Simulation summary

Ta2SiGe (Imm2), neutral Ge vacancy, supercell of 32 atoms; DFT-PBE; electronic DOS in a window of about ±0.4 eV centered on the Fermi energy 0.506 states/eV per atom